Computed values

crystal; case; functional; remark; result
the reaction CH3C(O)O* → CH2C(O)O* + H* on Ru(10-11); -; harmonic transition-state theory on r2SCAN+rVV10//rev-vdW-DF2; the same calculation in rev-vdW-DF2 missed its lab check on barriers; "log10 of the forward rate constant in s⁻¹ (200 °C) 6.6; log10 of the forward rate constant in s⁻¹ (300 °C) 7.4; log10 of the forward rate constant in s⁻¹ (400 °C) 8.0; log10 of the backward rate constant in s⁻¹ (300 °C, per site at unit coverages) 4.7"
amorphous InGaZnO4; "Zn atom (bonded to 4 O; 3.89 Å from the defect) at an O vacancy holding one H (charge +1; as H on metal; the missing O was bonded to 1 In, 1 Ga and 1 Zn; nearest metals Ga at 1.7 Å, Zn at 2.1 Å, In at 2.3 Å, Zn at 2.8 Å and Zn at 3.0 Å)"; HSE06 on r2SCAN geometries; "such values missed their lab check; a learned potential made the glass; the sign means little, as η is near 1"; quadrupole coupling C_Q of ⁶⁷Zn -27.0 MHz
amorphous TiO2 with 4.1 OH per nm²; "reaction [C4H12NSi]* + Ru(tmm)(CO)3 → [C4H12NSi]Ru(tmm)(CO)2* + CO (Ru(tmm)(CO)3 = tricarbonyl(trimethylenemethane)ruthenium) at a full inhibitor layer of bis(dimethylamino)dimethylsilane (bound by SiMe2(NMe2)2 + H* → SiC4H12N* + C2H7N; 2.0 per nm²), 1.46 nm² cell, gas at 10 Pa"; transition-state theory on optB88-vdW//r2SCAN+rVV10; "not checked against measurements; an unconfirmed saddle; one patch of a glass that a learned potential made; with estimated vibrations"; "log10 of the net rate per site in s⁻¹, ignoring competing reactions (150 °C) -14.3; log10 of the net rate per site in s⁻¹, ignoring competing reactions (250 °C) -11.8; log10 of the net rate per site in s⁻¹, ignoring competing reactions (350 °C) -10.1"
amorphous Al2O3 with 7.2×10¹⁴ OH/cm²; reaction HfCl4 → HfCl3* + Cl*, 1.11 nm² cell; optB88-vdW//r2SCAN+rVV10; "not checked against measurements; one patch of a glass that a learned potential made; other bonds change too; the product is barely a minimum; the slab has a lower form"; reaction energy (from the separated reactants to the adsorbed products) -2.30 eV
pristine AlN(10-10); "surface N atom (bonded to 4 Al; 0.8 Å below the surface's top heavy atom; one of 6 alike)"; r2SCAN+rVV10; -; "shortest bond length N-Al 1.83 Å; longest bond length N-Al 1.94 Å"
α-cristobalite SiO2(101) slab bearing 4.9 single silanols (≡Si-OH) per square nanometer of surface; "band of the bend of OH bonded to Si (the 3rd highest in wavenumber of 3 such; one mode per cell) at the reacting site after the step O-H* + Mo(NtBu)2(NMe2)2 → O-Mo(NtBu)2(NMe2)* + HNMe2, 1.6 nm² cell"; r2SCAN+rVV10; "such values missed their lab check in r2SCAN+rVV10; the product may have lower forms; less sure, as it couples to atoms that were held"; "harmonic wavenumber 878 cm-1; harmonic wavenumber with D in place of H 645 cm-1"
otherwise clean Si0.75Ge0.25(001)(2×1) of an unrelaxed epilayer lattice-locked to silicon, −1.0% biaxial strain; reaction Cl* + H* → HCl(g) (recombinative desorption) at the two atoms of one dimer (Si-Cl and Si-H), 2.36 nm² cell; HSE06-D3(BJ)//r2SCAN+rVV10; "r2SCAN+rVV10 missed its lab check on barriers; a lower path may exist; no saddle was found; one random arrangement of the alloy"; activation barrier 2.78 eV
V_O + F near the interface of a-HfO2 on a-In2O3; 0.6 Å into the amorphous In2O3 from interface 1; HSE06; "one site in one model; a lower structure may be missing; not checked against measurements"; "binding energy (positive if bound) relative to interstitial F 5.8 Å into the amorphous In2O3 (Fermi level at the VBM of amorphous In2O3) -1.29 eV; binding energy (positive if bound) relative to interstitial F 5.8 Å into the amorphous In2O3 (Fermi level at mid-gap of amorphous In2O3) 0.75 eV; binding energy (positive if bound) relative to interstitial F 5.8 Å into the amorphous In2O3 (Fermi level at the CBM of amorphous In2O3) 1.36 eV"
antipolar Pbca HfO2 (100) slab in vacuum (6 cation layers); indexed on a 10.0 × 5.2 × 5.0 Å cell, with 2 × (O replaced by NH) on each face per 26 Å² cell; r2SCAN on r2SCAN+rVV10 geometries; not checked against measurements; "surface energy (mean of both faces, relative to the crystal and free NH3 and H2O at 0 K) 3.24 J/m2; energy relative to the bulk monoclinic (P21/c) phase and free NH3 and H2O at 0 K 929.2 meV per cation; energy of the crystal that it was cut from relative to the bulk monoclinic (P21/c) phase 44.1 meV per cation; energy change from the bare film (per O replaced by NH, taking up NH3 and giving off H2O, negative if favorable) 0.922 eV"
gas-phase ion-pair formation e⁻ + MoCp2(OH)2 → MoCp(OH)2⁺ + Cp⁻ + e⁻; -; r2SCAN-D4//ωB97X-D3(BJ); "not checked against measurements; a ground state's spin is unsure"; thermochemical threshold energy at 0 K 6.92 eV
reaction WF5(SH)(g) + e⁻ → WF5⁻(g) + SH(g); -; B2GP-PLYP-D3(BJ)//ωB97X-D3(BJ); not checked against measurements; thermochemical threshold energy at 0 K 0.17 eV
wurtzite ZnO with Li on 4.17% of the cation sites and Sc on 4.17% of the cation sites; stress-free, one quasi-random Zn44Li2Sc2O48 cell; PBEsol; the same calculation in HSE06 missed its lab check; calculated band gap (counting any defect levels) 0.90 eV